Relaxed structures from a DFT study of Sn on Zn's site at the threading mixed (a+c) dislocation in ZnO (P63mc)

They can include metastable forms and reference structures, such as a clean host or a free molecule. Learned potentials proposed many of the starting structures, and made any amorphous part.

The defect in the dipole's cell (O336SnZn335, charge +2), relaxed in r2SCAN:
672
Lattice="19.4025 -19.5811 2.2742 19.1206 19.5811 -3.3933 0 0 10.4225" pbc="T T T"
O 21.895 9.298 -1.965
O 17.09 12.112 -2.014
O 23.551 12.124 -1.998
O 20.34 12.105 -1.936
O 15.582 15.007 -1.944
O 18.883 14.917 -1.825
O 22.128 14.926 -1.828
Zn 28.36 7.498 -1.744
Zn 13.811 10.28 -1.662
Zn 26.728 10.256 -1.612
O 17.643 17.721 -1.596
O 20.865 17.711 -1.611
Zn 15.456 13.069 -1.46
Zn 25.151 7.491 -1.414
Zn 17.017 10.208 -1.431
Zn 23.511 10.262 -1.392
Zn 25.18 13.061 -1.415
Zn 26.878 4.749 -1.323
Zn 18.687 7.416 -1.316
Zn 21.944 7.458 -1.279
Zn 20.274 10.227 -1.335
Zn 18.711 13.011 -1.305
Zn 21.958 13.038 -1.292
Zn 17.252 15.811 -1.173
Zn 20.506 4.665 -1.102
Zn 23.726 4.687 -1.125
Zn 20.517 15.818 -1.132
Zn 35.805 0.876 -0.924
Zn 28.826 2.121 -0.879
Zn 19.28 18.609 -0.886
Zn 32.681 1.144 -0.76
Zn 19.351 1.899 -0.826
Zn 22.544 1.901 -0.817
Zn 25.722 1.925 -0.846
O 32.87 4.716 -0.66
Zn 30.674 -0.568 -0.588
O 11.655 1.886 -0.552
Zn 21.318 -0.897 -0.487
Zn 24.511 -0.894 -0.491
Zn 27.674 -0.844 -0.453
Zn 34.606 3.751 -0.389
O 7.222 4.708 -0.302
Zn 13.011 0.557 -0.24
O 31.684 -4.395 -0.093
Zn 26.569 -3.679 -0.146
O 10.554 4.626 -0.142
O 9.03 7.48 -0.095
Zn 3.662 0.913 0.02
Zn 6.854 0.931 -0.005
Zn 10.031 0.877 -0.021
Zn 17.027 -3.751 0.135
Zn 29.858 -3.578 0.082
O 29.894 4.752 0.094
O 10.693 10.324 0.055
Zn 28.375 -6.443 0.162
Zn 5.592 3.733 0.231
O 12.306 7.388 0.158
O 28.27 7.523 0.22
Zn 8.838 3.713 0.29
O 13.959 4.404 0.338
O 13.863 10.309 0.333
Zn 7.366 6.539 0.422
O 26.661 10.291 0.356
Zn 31.613 -6.342 0.485
Zn 12.127 3.569 0.498
Zn 31.593 3.994 0.53
O 15.469 7.362 0.476
O 15.497 13.112 0.529
O 12.344 -4.733 0.625
O 26.86 4.706 0.641
Zn 10.595 6.465 0.591
O 25.117 7.484 0.554
O 17.049 10.231 0.556
O 20.274 10.242 0.644
O 23.478 10.283 0.581
O 25.118 13.113 0.559
Zn 15.575 -6.579 0.676
O 33.806 -1.719 0.731
Zn 29.94 6.646 0.656
O 18.715 7.404 0.669
O 21.946 7.444 0.697
O 18.713 13.053 0.678
O 21.925 13.081 0.685
O 10.742 -7.499 0.795
O 17.249 4.547 0.767
O 23.745 4.645 0.849
Zn 12.228 9.273 0.79
Zn 28.33 9.392 0.822
O 17.257 15.881 0.816
Zn 33.323 -3.665 0.913
O 20.532 4.62 0.882
Zn 13.823 6.321 0.926
O 20.484 15.881 0.851
Zn 14.045 -3.921 1.031
Zn 13.795 12.188 0.969
O 35.777 0.983 1.054
O 25.806 1.859 1.132
O 28.995 1.983 1.058
Zn 26.765 6.611 1.107
Zn 15.395 9.259 1.067
Zn 25.115 9.36 1.131
O 19.228 18.681 1.092
O 7.589 -7.473 1.18
Zn 12.421 -6.589 1.212
O 9.293 -4.694 1.196
O 32.601 1.334 1.156
O 16.17 1.714 1.167
O 19.381 1.827 1.16
O 22.593 1.846 1.166
Zn 28.477 3.864 1.237
Zn 17.07 6.467 1.246
Zn 18.65 9.293 1.244
Zn 17.066 12.094 1.205
Zn 23.56 12.134 1.24
O 30.614 -0.509 1.349
Zn 15.578 3.619 1.343
Zn 23.569 6.545 1.333
Zn 21.901 9.327 1.27
Zn 20.332 12.1 1.294
Zn 15.57 14.93 1.261
Zn 10.82 -9.339 1.407
Zn 35.504 -0.946 1.448
Zn 20.337 6.523 1.373
Zn 18.876 14.877 1.398
Zn 22.118 14.905 1.404
O 6.195 -4.639 1.457
O 11.325 -1.952 1.496
O 14.919 -1.39 1.533
O 18.123 -1.028 1.547
O 21.348 -0.963 1.497
O 24.556 -0.95 1.489
O 27.716 -0.91 1.517
Zn 18.892 3.721 1.549
Zn 25.35 3.749 1.512
O 8.162 -1.827 1.638
Zn 22.148 3.736 1.589
O 34.526 3.873 1.559
Zn 17.652 17.644 1.629
Zn 20.855 17.67 1.618
Zn 9.248 -6.573 1.694
Zn 10.943 -3.839 1.748
O 4.958 -1.837 1.736
Zn 32.5 -0.674 1.699
O 12.969 0.585 1.716
O 23.359 -3.748 1.786
O 26.624 -3.737 1.845
O 23.355 -14.883 1.95
O 20.137 -3.763 1.854
Zn 17.82 0.899 1.915
Zn 20.989 0.942 1.899
Zn 24.198 0.951 1.887
Zn 27.438 1.007 1.856
Zn 30.73 1.55 1.934
Zn 34.3 1.962 1.89
O 20.131 -14.895 2.041
O 21.905 -6.548 2.026
O 25.15 -6.532 2.007
O 3.678 0.955 2
O 6.88 0.98 1.973
O 10.05 0.952 1.951
O 21.897 -12.118 2.107
O 25.148 -12.094 2.072
O 23.569 -9.325 2.092
O 26.834 -9.295 2.137
O 16.966 -3.891 2.096
Zn 7.82 -3.714 2.072
O 29.948 -3.622 2.086
Zn 14.853 0.625 2.085
O 20.338 -9.348 2.202
O 18.691 -6.601 2.218
O 28.423 -6.466 2.151
Zn 4.626 -3.724 2.217
Zn 22.953 -1.856 2.217
Zn 26.143 -1.85 2.24
Zn 29.368 -1.73 2.243
O 5.612 3.78 2.216
O 16.966 -14.846 2.27
O 18.685 -12.103 2.288
Zn 19.76 -1.864 2.265
Zn 13.042 -1.451 2.318
Zn 9.822 -0.973 2.325
O 8.879 3.781 2.279
Zn 19.871 -18.704 2.354
Zn 16.58 -1.98 2.357
Zn 6.585 -0.922 2.412
O 31.389 3.666 2.373
O 7.386 6.581 2.405
Zn 21.775 -15.879 2.544
O 17.108 -9.347 2.482
O 31.673 -6.32 2.487
Zn 21.764 -4.65 2.521
Zn 24.979 -4.635 2.503
Zn 3.365 -0.942 2.468
O 12.21 3.674 2.501
O 15.472 -12.104 2.636
O 15.488 -6.558 2.64
Zn 28.268 -4.559 2.639
Zn 33.084 4.662 2.632
O 10.636 6.506 2.578
O 29.857 6.545 2.622
Zn 18.594 -15.904 2.688
Zn 23.54 -13.057 2.67
Zn 25.202 -10.236 2.725
Zn 23.536 -7.446 2.671
Zn 26.776 -7.41 2.716
Zn 18.63 -4.7 2.696
Zn 11.733 1.74 2.666
Zn 2.094 1.851 2.734
Zn 5.291 1.882 2.692
Zn 8.495 1.874 2.697
Zn 20.329 -13.077 2.776
Zn 21.984 -10.267 2.766
Zn 28.438 -10.231 2.83
Zn 20.35 -7.475 2.786
O 12.27 9.284 2.786
O 28.259 9.326 2.789
O 13.916 -9.321 2.906
Zn 30.025 -7.365 2.924
O 13.849 -3.676 2.887
O 33.396 -3.573 2.918
Zn 7.243 4.676 2.923
O 13.878 6.322 2.929
Zn 17.16 -13.042 3.042
Zn 18.784 -10.258 2.961
O 13.848 12.194 2.97
O 12.311 -12.067 3.13
Zn 17.164 -7.476 3.081
Zn 31.585 -4.422 3.086
Zn 10.536 4.579 3.069
O 26.698 6.529 3.076
Zn 9.006 7.469 3.124
O 15.436 9.246 3.063
O 25.078 9.319 3.101
O 12.331 -6.515 3.18
Zn 15.503 -4.666 3.186
O 28.358 3.726 3.205
O 17.107 6.429 3.236
O 18.67 9.276 3.229
O 21.894 9.298 3.246
O 17.094 12.105 3.197
O 23.55 12.126 3.213
Zn 15.592 -10.252 3.313
O 15.646 3.541 3.349
Zn 30.03 4.742 3.307
O 23.537 6.483 3.307
Zn 10.648 10.316 3.27
O 20.342 12.103 3.275
O 15.594 14.987 3.265
O 10.735 -9.291 3.374
O 35.451 -0.871 3.424
O 20.338 6.476 3.353
Zn 12.239 7.37 3.367
O 18.889 14.91 3.386
O 22.13 14.925 3.383
Zn 13.988 -13.006 3.486
Zn 14.004 -7.468 3.548
O 18.905 3.654 3.539
O 25.291 3.659 3.486
Zn 13.841 4.398 3.518
Zn 28.347 7.51 3.465
Zn 13.811 10.276 3.549
O 22.124 3.661 3.571
Zn 26.722 10.262 3.599
O 17.659 17.706 3.614
O 20.872 17.707 3.6
O 9.162 -6.507 3.662
O 10.803 -3.708 3.712
O 32.437 -0.605 3.661
Zn 15.407 7.348 3.689
Zn 12.411 -10.211 3.78
Zn 25.14 7.5 3.797
Zn 17.017 10.203 3.781
Zn 23.507 10.266 3.819
Zn 15.46 13.054 3.754
Zn 25.179 13.063 3.797
Zn 12.51 -4.674 3.875
Zn 33.844 -1.902 3.929
O 17.787 0.827 3.891
O 20.957 0.865 3.879
O 24.157 0.871 3.871
O 27.393 0.93 3.858
O 34.264 2.087 3.868
Zn 26.854 4.771 3.888
Zn 18.686 7.415 3.895
Zn 21.94 7.459 3.932
Zn 20.273 10.225 3.876
Zn 18.713 13.006 3.907
Zn 21.957 13.039 3.92
Zn 10.839 -7.446 4.042
O 7.729 -3.636 4.045
O 14.776 0.57 4.045
O 30.66 1.39 3.959
Zn 17.205 4.599 3.976
Zn 17.258 15.799 4.038
Zn 20.504 4.664 4.108
Zn 23.718 4.689 4.084
Zn 20.519 15.815 4.079
O 4.565 -3.659 4.194
O 19.721 -1.936 4.244
O 22.926 -1.919 4.198
O 26.138 -1.907 4.223
Zn 28.882 2.129 4.207
O 19.869 -18.649 4.334
O 16.589 -2.105 4.333
O 29.333 -1.85 4.264
O 12.96 -1.325 4.281
O 9.731 -0.882 4.312
Zn 35.801 0.873 4.272
Zn 32.62 1.265 4.301
Zn 25.739 1.929 4.341
Zn 19.288 18.603 4.326
Zn 7.628 -7.451 4.425
Zn 9.326 -4.717 4.444
O 3.303 -0.874 4.447
O 6.509 -0.846 4.393
Zn 16.15 1.848 4.376
Zn 19.352 1.899 4.384
Zn 22.549 1.902 4.391
O 21.777 -15.835 4.523
O 21.714 -4.691 4.497
O 24.965 -4.665 4.487
Zn 30.669 -0.544 4.506
O 23.537 -13.021 4.648
O 23.516 -7.451 4.648
O 28.291 -4.592 4.639
O 33.002 4.832 4.574
O 18.569 -15.844 4.662
O 20.301 -13.042 4.749
O 21.956 -10.25 4.74
O 25.205 -10.215 4.706
O 26.792 -7.409 4.703
O 18.538 -4.758 4.663
Zn 6.192 -4.654 4.697
Zn 11.247 -2.074 4.737
Zn 21.32 -0.895 4.724
Zn 24.515 -0.891 4.719
Zn 27.682 -0.838 4.738
O 2.032 1.909 4.711
O 5.24 1.939 4.671
O 8.455 1.942 4.677
O 11.656 1.886 4.659
O 28.467 -10.209 4.819
O 20.29 -7.488 4.755
Zn 14.89 -1.307 4.765
Zn 18.104 -0.916 4.769
Zn 34.653 3.766 4.826
O 18.725 -10.251 4.928
O 30.079 -7.357 4.925
Zn 8.127 -1.876 4.869
O 7.224 4.708 4.909
O 17.098 -13.007 5.004
O 17.07 -7.51 5.048
Zn 23.329 -3.691 5.013
Zn 4.935 -1.872 4.967
Zn 13.011 0.556 4.971
Zn 18.322 -17.743 5.121
O 15.346 -4.772 5.141
O 31.687 -4.409 5.116
Zn 20.135 -3.683 5.086
Zn 26.57 -3.679 5.063
O 10.555 4.626 5.069
O 9.032 7.482 5.116
Zn 23.404 -14.914 5.183
Zn 25.128 -6.491 5.237
Zn 3.665 0.911 5.231
Zn 6.856 0.929 5.206
Zn 10.032 0.876 5.19
Zn 20.215 -14.93 5.28
Zn 21.942 -12.119 5.346
Zn 25.158 -12.099 5.303
O 15.507 -10.271 5.278
Zn 23.579 -9.301 5.327
Zn 21.911 -6.496 5.262
Zn 17.029 -3.749 5.345
Zn 29.862 -3.588 5.281
O 29.843 4.811 5.29
O 10.695 10.327 5.267
O 13.887 -13.053 5.448
Zn 20.381 -9.319 5.445
Zn 26.814 -9.283 5.363
Zn 28.375 -6.447 5.373
Zn 5.596 3.732 5.443
O 12.306 7.39 5.37
O 28.252 7.546 5.434
Zn 17.1 -14.886 5.518
Zn 18.77 -12.107 5.535
O 13.895 -7.519 5.513
Zn 18.732 -6.539 5.461
Zn 8.839 3.712 5.501
O 13.959 4.405 5.549
O 13.863 10.312 5.545
Zn 31.602 4.234 5.614
Zn 7.368 6.539 5.634
O 26.654 10.3 5.568
O 12.32 -10.268 5.745
Zn 17.186 -9.339 5.723
Zn 31.612 -6.352 5.695
Zn 12.127 3.568 5.709
O 15.468 7.364 5.688
O 15.495 13.118 5.743
O 12.345 -4.73 5.837
Zn 10.596 6.465 5.802
O 25.107 7.491 5.766
O 17.048 10.234 5.768
O 23.473 10.287 5.793
O 25.114 13.118 5.771
Zn 15.583 -12.121 5.873
Zn 15.579 -6.576 5.886
O 33.839 -1.768 5.93
O 26.834 4.718 5.856
Zn 29.93 6.704 5.863
O 18.713 7.406 5.881
O 21.94 7.448 5.908
O 20.271 10.245 5.856
O 18.71 13.057 5.89
O 21.923 13.084 5.897
O 10.742 -7.493 6.007
O 17.247 4.549 5.978
Zn 12.229 9.274 6.002
Zn 28.325 9.413 6.037
O 17.252 15.886 6.027
Zn 33.331 -3.707 6.116
O 20.527 4.622 6.093
O 23.733 4.65 6.059
Zn 13.822 6.321 6.138
O 20.481 15.883 6.062
Zn 14.01 -9.347 6.152
Zn 14.046 -3.919 6.24
Zn 13.794 12.191 6.181
O 35.793 0.954 6.256
O 32.639 1.276 6.341
O 25.796 1.871 6.329
O 28.979 1.996 6.252
Zn 26.753 6.626 6.323
Zn 15.394 9.261 6.278
Zn 25.111 9.367 6.344
O 19.22 18.684 6.305
Zn 12.428 -12.095 6.376
O 7.588 -7.468 6.39
Zn 12.422 -6.586 6.422
O 9.293 -4.691 6.407
O 16.17 1.715 6.378
O 19.38 1.829 6.37
O 22.588 1.85 6.375
Zn 28.463 3.924 6.439
Zn 17.063 12.098 6.418
O 30.613 -0.437 6.549
Zn 17.068 6.468 6.458
Zn 23.561 6.549 6.546
Zn 18.648 9.295 6.456
Zn 21.898 9.33 6.482
Zn 20.329 12.103 6.506
Zn 23.557 12.138 6.452
Zn 15.563 14.939 6.476
Zn 10.816 -9.334 6.615
Zn 15.577 3.619 6.554
Zn 20.333 6.525 6.585
Zn 18.873 14.881 6.61
Zn 22.116 14.908 6.616
O 6.195 -4.637 6.668
O 11.326 -1.951 6.707
O 14.921 -1.387 6.745
O 21.353 -0.96 6.708
Zn 35.525 -0.971 6.662
O 24.564 -0.942 6.701
O 27.727 -0.887 6.717
Zn 25.332 3.756 6.726
O 8.163 -1.826 6.849
O 18.126 -1.025 6.758
Zn 18.888 3.722 6.761
Zn 22.139 3.738 6.802
O 34.523 3.831 6.781
Zn 17.642 17.649 6.844
Zn 20.849 17.673 6.83
Zn 9.247 -6.57 6.905
O 4.96 -1.837 6.947
Zn 32.528 -0.787 6.874
O 12.97 0.585 6.927
Zn 10.943 -3.837 6.959
O 23.366 -3.743 6.997
O 18.244 -17.676 7.094
O 20.143 -3.759 7.065
O 26.634 -3.727 7.056
Zn 17.82 0.9 7.126
Zn 20.987 0.944 7.11
Zn 24.186 0.956 7.096
Zn 27.362 1.001 7.087
Sn 30.768 1.575 7.066
Zn 34.354 1.924 7.113
O 23.361 -14.882 7.161
O 21.912 -6.543 7.238
O 25.156 -6.527 7.218
O 3.682 0.954 7.211
O 6.882 0.981 7.184
O 10.05 0.952 7.162
O 20.146 -14.893 7.252
O 21.906 -12.115 7.318
O 25.152 -12.092 7.284
O 23.575 -9.322 7.304
O 26.838 -9.291 7.349
O 16.971 -3.887 7.306
Zn 7.819 -3.713 7.284
O 29.96 -3.59 7.284
Zn 14.853 0.626 7.296
O 20.348 -9.341 7.414
O 18.701 -6.591 7.428
O 28.428 -6.457 7.363
Zn 4.626 -3.723 7.428
Zn 22.959 -1.852 7.427
Zn 26.149 -1.846 7.448
O 31.33 3.583 7.407
O 5.612 3.781 7.427
O 17.004 -14.83 7.481
O 18.705 -12.092 7.501
Zn 19.764 -1.86 7.476
Zn 29.34 -1.727 7.467
Zn 13.043 -1.451 7.529
Zn 9.823 -0.972 7.536
O 8.879 3.782 7.491
Zn 19.875 -18.708 7.563
Zn 16.582 -1.977 7.568
Zn 6.586 -0.921 7.623
O 7.386 6.582 7.616
O 17.128 -9.324 7.69
O 31.672 -6.312 7.699
Zn 21.77 -4.645 7.732
Zn 24.987 -4.63 7.714
Zn 3.368 -0.942 7.68
O 12.211 3.675 7.713
Zn 21.785 -15.881 7.755
O 15.519 -12.053 7.838
Zn 28.28 -4.55 7.849
Zn 33.091 4.607 7.839
O 10.637 6.507 7.79
O 29.867 6.507 7.827
Zn 18.614 -15.906 7.897
Zn 23.545 -13.056 7.881
Zn 25.206 -10.233 7.937
Zn 23.541 -7.442 7.882
Zn 26.781 -7.405 7.927
O 15.493 -6.55 7.851
Zn 18.635 -4.692 7.908
Zn 11.733 1.74 7.878
Zn 2.099 1.849 7.946
Zn 5.293 1.883 7.904
Zn 8.496 1.874 7.909
Zn 20.34 -13.076 7.989
Zn 21.99 -10.265 7.978
Zn 28.439 -10.23 8.042
Zn 20.356 -7.469 7.998
O 12.271 9.286 7.998
O 28.265 9.313 8.003
O 13.926 -9.309 8.119
Zn 30.027 -7.363 8.137
O 13.85 -3.672 8.097
O 33.39 -3.56 8.126
Zn 7.243 4.677 8.134
O 13.878 6.324 8.141
Zn 17.179 -13.029 8.249
Zn 18.794 -10.249 8.173
O 13.847 12.199 8.181
O 12.327 -12.052 8.346
Zn 17.174 -7.458 8.294
Zn 31.587 -4.416 8.304
Zn 10.537 4.58 8.281
O 26.71 6.513 8.291
Zn 9.006 7.47 8.335
O 15.436 9.248 8.274
O 25.083 9.312 8.313
O 12.332 -6.509 8.391
Zn 15.506 -4.658 8.396
O 28.388 3.69 8.4
O 17.108 6.43 8.447
O 18.669 9.278 8.44
Zn 15.616 -10.213 8.531
O 23.542 6.481 8.52
Zn 10.649 10.319 8.482
O 10.733 -9.283 8.584
O 35.432 -0.866 8.637
O 15.646 3.541 8.561
Zn 30.035 4.734 8.566
O 20.34 6.477 8.565
Zn 12.24 7.371 8.579
Zn 14.046 -12.904 8.717
O 25.301 3.655 8.7
Zn 13.841 4.399 8.73
Zn 14.008 -7.455 8.759
O 32.39 -0.618 8.828
O 18.907 3.654 8.751
O 22.128 3.662 8.783
O 9.161 -6.504 8.874
O 10.803 -3.705 8.923
Zn 15.408 7.35 8.9
Zn 12.415 -10.188 8.986
O 30.617 1.376 9.049
Zn 12.512 -4.669 9.086
O 17.785 0.827 9.103
O 20.954 0.864 9.09
O 24.15 0.869 9.079
O 27.371 0.918 9.065
O 34.239 2.059 9.067
Zn 33.828 -1.896 9.165
Zn 17.206 4.6 9.188
Zn 10.84 -7.437 9.253
O 7.727 -3.633 9.256
O 14.776 0.57 9.256
O 4.562 -3.656 9.406
O 22.923 -1.921 9.407
O 26.133 -1.909 9.429
O 19.878 -18.655 9.544
O 16.587 -2.107 9.545
O 19.718 -1.938 9.455
O 29.318 -1.842 9.454
O 12.959 -1.323 9.493
O 9.73 -0.88 9.523
Zn 7.625 -7.442 9.637
O 6.506 -0.845 9.604
Zn 16.15 1.848 9.588
O 21.776 -15.836 9.735
Zn 9.326 -4.713 9.656
O 21.712 -4.693 9.708
O 24.964 -4.665 9.698
O 3.299 -0.872 9.659
O 28.294 -4.586 9.847
O 18.566 -15.851 9.873
O 23.535 -13.021 9.86
O 25.204 -10.214 9.917
O 23.514 -7.451 9.859
O 26.793 -7.407 9.914
O 18.535 -4.763 9.876
Zn 6.19 -4.65 9.909
Zn 11.245 -2.072 9.949
O 2.028 1.91 9.922
O 5.238 1.94 9.882
O 8.454 1.943 9.888
O 20.295 -13.046 9.963
O 21.952 -10.252 9.952
O 28.468 -10.207 10.03
O 20.286 -7.491 9.967
Zn 14.889 -1.307 9.976
Zn 18.102 -0.918 9.981
O 18.717 -10.258 10.142
O 30.081 -7.352 10.137
Zn 8.125 -1.874 10.08
O 17.083 -13.021 10.216
Zn 23.327 -3.693 10.225
Zn 4.932 -1.869 10.179
Zn 18.333 -17.753 10.328
O 17.064 -7.52 10.261
Zn 20.132 -3.686 10.298
Zn 23.404 -14.914 10.395
Zn 25.127 -6.492 10.448
O 15.343 -4.775 10.351
Zn 20.213 -14.934 10.493
Zn 25.157 -12.098 10.514
O 15.496 -10.296 10.496
Zn 23.576 -9.302 10.538
Zn 21.908 -6.499 10.473
Zn 21.938 -12.121 10.557
Zn 26.814 -9.281 10.574
Zn 17.097 -14.899 10.732
O 13.866 -13.107 10.671
Zn 18.758 -12.116 10.745
Zn 20.375 -9.324 10.656
O 13.892 -7.525 10.723
Zn 18.727 -6.544 10.674
Zn 17.177 -9.35 10.939
O 12.317 -10.282 10.951
Zn 15.571 -12.144 11.1
Zn 14.005 -9.352 11.365
Zn 12.426 -12.102 11.591
O 18.237 -17.676 12.301
